DFT results

La4Ir6O19 [I23] by r²SCAN => electron density of states mass 4.4 m_e, effective density of conduction states at 300 K 2.3e+20 per cm³, distance to the next conduction band of its spin 0.00 eV, distance to the conduction bottom of the other spin 0.01 eV, hole mass 2.4 m_e, hole density of states mass 2.1 m_e
CaY2Sb2 [P4/mbm] by r²SCAN+rVV10 => permittivity at 633 nm (ε1) 5.7, permittivity at 633 nm (ε2) 12
LiAg2NbSe4 [P-42m, #111] by r²SCAN+rVV10 => elastic constant (C11) 52.3 GPa, elastic constant (C12) 9.2 GPa, elastic constant (C13) 4.8 GPa, elastic constant (C33) 31.0 GPa, elastic constant (C44) 3.4 GPa, elastic constant (C66) 6.2 GPa
Fe2GeP [P21/c, #14] by r²SCAN => mean Bader basin volume (Fe) 10.4 Å³, mean Bader basin volume (Ge) 15.3 Å³, mean Bader basin volume (P) 13.7 Å³
PrRuGe [P4/nmm] by r²SCAN => electrons per atom (filled shells, Ge 4p) 2.8, band centre from the Fermi level (filled shells, Ge 4p) -3.01 eV
FeNiRhGa [F-43m, #216] by r²SCAN => site moments (Fe) 3.25 μB, site moments (Ni) 0.51 μB, site moments (Rh) 0.51 μB
NiPt2Si4 [R-3m, #166] by r²SCAN => shear modulus 48.1 GPa, Young's modulus 132 GPa, Poisson ratio 0.37, density 8.93 g/cm³, hydrostatic bulk modulus 175 GPa, universal anisotropy index 2.5
Ca2Zn3Ga4Ge [P-4m2, #115] by r²SCAN => unscreened plasma energy of free electrons 5.07 eV, least unscreened plasma energy over polarisations 1.90 eV, lowest plasmon 13.44 eV, sunlight absorbed by an opaque piece 38 %, daylight through a 10 nm film 17 %, width of hyperbolic range 0.00 eV